- Ag/Al(111) (single adatom, B step, triangular microfacet): r2SCAN+rVV10 distance to the closest Al atom at the foot of the step 2.58 Å, absolute Hirshfeld spin magnetic moment at the base of the step 0.00 μ_B